Calculated properties

- GeSi7 (space group Pm), +1.2% uniaxial strain along [001]: Tersoff (force field) (remark: without LO-TO splitting) highest phonon wavenumber at q = 0 (without LO–TO splitting) 527 cm⁻¹
- Bi2 Pt8 Te1 (space group P4/mmm): DFT-PBEsol D(E) averaged from about 0.4 eV below to about 0.4 eV above E_F 0.430 states/eV per atom
- B2 N3 Sb1 (space group P6_3/mcm): DFT (LDA) computed band gap E_g 0.3 eV
- Si7C (space group P3m1), +1.6% uniaxial strain along [11-20]: DFT-PBE energy difference ΔE with respect to the unstrained lattice 1.921 meV per atom, uniaxial normal stress (compression negative) 2.167 GPa